Computed values

Compound & System & Method & Mean bond length from Fe to the ligand's phenolic O [Å] & Mean bond length from Fe to the ligand's carboxyl O [Å] & Mean bond length from Fe to water [Å] & Number of hydrogen bonds donated to the outer waters & Number of hydrogen bonds accepted from the outer waters \\
\hline
[Fe(C$_{7}$H$_{4}$O$_{3}$)(H$_{2}$O)$_{4}$]+ (solvent: water) & octahedral, sextet, ligand bound by 1 carboxyl O and 1 phenolic O; ligand, in any protonation state: salicylate & B3LYP-D4/C-PCM with 12 explicit outer waters & 1.907 & 1.966 & 2.095 & 8 & 4 \\